First-principles data

We ran GFN1-xTB (tight binding) on B4NP2As (No. 160) and found that its volume is 10.8 Å³/atom.
We ran hybrid DFT (HSE06) on SrCaCu2Si2 (P4mm) and found that its energy of formation is -0.32 eV/atom.
We ran hybrid DFT (HSE06) on HfTiCN (R3m) (on the lattice of VTiCN) and found that its density of states within about 0.2 eV of the Fermi level is 0.188 states/eV per atom and its mean Fermi velocity is 9.744 10⁵ m/s.
When Pd4Ba4Te3Se (No. 44) (+3% biaxial strain in the (010) plane) is calculated with PET-OMat-S (machine-learned potential) (remark: without LO-TO splitting), the top optical phonon is 127 cm-1.
We ran DFT (r2SCAN) on ordered Mg0.5Cd0.5O (No. 15) and found that its lowest optical phonon at the zone centre (negative if imaginary) is -75.81 cm⁻¹.
We ran hybrid DFT (HSE06) on Ca3SbIBr2 (P4/mmm) and found that its bulk modulus is 31 GPa.
We ran DFT (r2SCAN) on GaHf2As3 (No. 115) and found that its volume is 18.5 Å³/atom.
We ran DFT (r2SCAN) on B4N3P (No. 8) (-1.5% biaxial strain in the (001) plane) and found that its energy relative to the unstrained cell is 7.910 meV/atom and its mean in-plane stress, positive in tension is -11.37 GPa.
We ran DFT (r2SCAN) on GaNiPt2 (No. 123) (+6.75% shear strain between [001] and [100]) and found that its net moment is 0.22 μB/atom.
We ran hybrid DFT (HSE06) on CdRb4P2 (No. 166) and found that its theoretical band gap is 1.23 eV.
We ran DFT (r2SCAN) on BeMg3Se2Te2 (No. 160) and found that its mean electron mass is 0.22 m_e.
We ran hybrid DFT (HSE06) on YCsSTe (No. 160) and found that its theoretical smallest direct gap is 2.664 eV.
We ran hybrid DFT (HSE06) on BiMgSrH (No. 129) and found that its bulk modulus is 35 GPa.
When AlGa2YN4 (No. 82) is calculated with PET-MAD-S 1.6+D3(BJ) (machine-learned potential), the lowest optical phonon at the zone centre (negative if imaginary) is 199.0 cm⁻¹.
We ran r2SCAN+SOC on NiC2N2SeS (No. 8) (-1.5% uniaxial strain along [010]) and found that its net moment is 0.29 μB/atom.
When TiSe (No. 62) is calculated with vdW-DF3-opt2, the density of states within about 0.4 eV of the Fermi level is 0.643 states/eV per atom.